Simulation summary

MoO2Cl2 adsorbed on a full inhibitor layer of ethanethiol (bound by EtSH + OH* → C2H5S* + H2O; 4.5 per nm²), less one molecule per cell, on amorphous Al2O3 with 7.2 OH per nm² (1.11 nm² cell) was studied in r²SCAN+rVV10 (remark: one patch of a glass that a learned potential made; the slab has a lower form), where its nearest-neighbour distance from the molecule's O to surface H equals 2.04 angstrom, its nearest-neighbour distance from the molecule's Cl to surface H equals 2.38 angstrom, its nearest-neighbour distance from the molecule's Mo to surface O equals 2.19 angstrom, its Mo height of the precursor above the pristine layer's top heavy atom equals 0.0 angstrom and its sum of the Bader net atomic charges over the adsorbed molecule equals -0.13 e.
Mo(CO)6 adsorbed on a full inhibitor layer of benzotriazole (bound by benzotriazole + NH2* → C6H4N3* + NH3; 3.4 per nm²), less one molecule per cell, on amorphous Si₃N₄ film surface with NH₂ and NH site densities of 4.3 and 4.3 nm⁻², respectively (supercell area of 1.16 nm²) was studied in r²SCAN+rVV10 (remark: one patch of a glass that a learned potential made; the slab has a lower form), where its nearest-neighbour distance from the molecule's O to surface H equals 2.44 angstrom, its Mo height of the precursor above the pristine layer's top heavy atom equals -0.7 angstrom and its sum of the Bader net atomic charges over the adsorbed molecule equals -0.05 e.